the manganese iron boride MnFeB$_3$ (space group Cmcm, no. 63) was studied in PBEsol+DMFT at 600 K with a fixed double counting, where its magnetic-ion contribution to the states at the poorer edge of the DMFT gap (0 if there is no gap or a wide band sets it) equals 0.00 % and its mean long-time local moment on manganese in dynamical mean-field theory equals 1.47 Bohr magnetons.
the titanium gallium carbide Ti$_4$GaC$_2$ (space group R$\bar{3}$m, no. 166) was studied in DFT (r2SCAN), where its net magnetization equals 0.00 μ_B/atom.
Within DFT (r2SCAN), Fe2TaAl (space group P4/mmm) is found to have a bulk modulus B of 163 GPa.
Within hybrid DFT (HSE06), the yttrium telluride Y$_2$Te$_5$ (space group Cmcm, no. 63) is found to have a theoretical band gap of 0.00 eV.
Within rev-vdW-DF2, the magnesium scandium telluride MgSc$_2$Te$_4$ (space group C2/m, no. 12) is found to have an atomic volume of 28.6 Å3/atom.
the nickel oxide Ni$_5$O$_6$ (space group C2/m, no. 12) was studied in DFT (r2SCAN), where its bulk modulus B equals 171 GPa.
Within DFT (r2SCAN), MgBeSe2 (space group Pna21) is found to have a formation energy from the elements of -1.17 eV/atom.
the lithium magnesium hydride Li$_2$MgH$_4$ (space group Pbam, no. 55) was studied in DFT (r2SCAN), where its bulk modulus B equals 37 GPa.
Cd$_3$Te$_2$S (space group P3m1, no. 156) was studied in hybrid DFT (HSE06), where its theoretical band gap equals 0.99 eV.
Within r2SCAN+U, the calcium vanadium oxide Ca$_2$VO$_3$ (space group Immm, no. 71) is found to have a formation energy from the elements of -2.80 eV/atom.
Lu2Fe3O7 (space group P63/mmc) was studied in hybrid DFT (HSE06), where its theoretical band gap equals 0.54 eV.
Within r2SCAN+rVV10, the mercury cadmium telluride HgCdTe$_2$ (space group R3m, no. 160) is found to have a modulus of elasticity in shear of 13 GPa and a Young's modulus of 36 GPa.